First-principles data

Task: estimate the PET-OMAD-S+D3(BJ) (machine-learned potential) result for NbSCl2 in C2.
Answer: atomic volume 21.4 Å³/atom

Q: What does optB88-vdW give for In3AlN2Sb2 in Cm?
A: The mean density of states in a window of roughly ±0.2 eV centred on EF is 0.360 states/eV per atom.

Q: What does DFT (PBEsol) give for KPH in P1 (remark: doubtful: two programs disagree under PBEsol)?
A: The directionally averaged hole effective mass (harmonic mean) is 1.779 mₑ.

Q: What does r2SCAN meta-GGA give for Cs4Tl4Te4SeS in P-1 (-2.25% (001) biaxial strain)?
A: The longest center-to-vertex distance in the S coordination polyhedron is 2.629 Å and the out-of-plane strain ε⊥ for the (001) orientation is 2.305 %.